DFT results

- tetragonal NiAs2O4 (P42/mbc): HSE06, on the structure from r2SCAN+U, of the electrons alone, at long wavelengths Δn 0.133, real part of the refractive index 1.977
- rhombohedral lead hafnate (R3c): r2SCAN ρ_calc 10.11 g/cc, formation energy with respect to competing phases 18 meV/atom, cohesion energy 6.30 eV/atom
- orthorhombic germanium arsenide (Pbam), temperature: 300: r2SCAN largest principal value of the r2SCAN BTE lattice thermal conductivity tensor at room temperature 35.51 W/(m K), r2SCAN-BTE orientationally averaged lattice thermal conductivity at room temperature in the isotopically pure limit 16.74 W/(m K), relative weight of four-phonon processes in the scattering of heat-conducting phonons at room temperature (r2SCAN Boltzmann transport) 6.7 %, κ-weighted median phonon MFP (r2SCAN, BTE, 300 K) 186.7 nm, κ_lat along the a axis at room temperature from the phonon Boltzmann equation in r2SCAN 4.98 W/(m K), BTE-calculated b-direction phonon thermal conductivity κph at room temperature in r2SCAN 7.37 W/(m K)
- ErLuH2O2 (P-4m2), temperature: 300, grain: 20: r2SCAN largest principal value of the r2SCAN BTE lattice thermal conductivity tensor at room temperature 31.05 W/(m K), r2SCAN-BTE orientationally averaged lattice thermal conductivity at room temperature in the isotopically pure limit 30.91 W/(m K), relative weight of four-phonon processes in the scattering of heat-conducting phonons at room temperature (r2SCAN Boltzmann transport) 7.0 %, κ-weighted median phonon MFP (r2SCAN, BTE, 300 K) 87.6 nm, κ_lat along the a axis at room temperature from the phonon Boltzmann equation in r2SCAN 31.05 W/(m K), BTE-calculated b-direction phonon thermal conductivity κph at room temperature in r2SCAN 31.05 W/(m K)
- rhombohedral BeSi2C2 (R3m): r2SCAN formation energy per atom 0.08 eV/atom
- Li2Ca11Si4S14 (P-3m1): r2SCAN+rVV10 formation energy per atom -1.96 eV/atom
- orthorhombic ZnGeSe3 (C222): r2SCAN+rVV10 bulk modulus B0 43 GPa
- hexagonal TmOs2 (P63/mmc): phonons alone in r2SCAN, at 300 K electron MFP at room temperature from r²SCAN 1.6 nm
- CuNi6O12 (Imm2): r2SCAN maximum on-site magnetic moment 0.69 Bohr magnetons, magnetization 0.06 T, modulus of the electron spin polarization P(EF) 95 %
- P-phase sodium niobate: r2SCAN electronic contribution to the dielectric constant from r2SCAN 4.93
- monoclinic LiCu3HfTiO6 (C2): HSE06 formation energy per atom -2.16 eV/atom
- orthorhombic ZrSn2O6 (Pnnm): r2SCAN shear modulus G 98 GPa, Young's modulus 255 GPa
- tetragonal SiSe4 (P-4): r2SCAN+rVV10 shear modulus G 16 GPa, Young's modulus 38 GPa
- orthorhombic Ni4SiB (Pnma): r2SCAN calculated band gap 0.00 eV
- Ba5PdHf4O14 (P4/m): r2SCAN+rVV10 ρ_calc 8.12 g/cc, formation energy with respect to competing phases -1 meV/atom, cohesion energy 6.84 eV/atom
- orthorhombic Tl2TaNbO6 (Imma): HSE06 calculated band gap 1.01 eV